Computed values

Crystal, Space group, System, Functional, Theoretical band gap [eV]
SrCa3Cu4, P3m1, -, PBEsol, 0.00
Rh2Al3, P-3m1, -, HISS, 0.00
V9W(010) slab, P21/m, 8.4 Å thick layer, r2SCAN+SOC, 0.00
La3Pt4Zn2Cd2, Imm2, -, BEEF-vdW, 0.00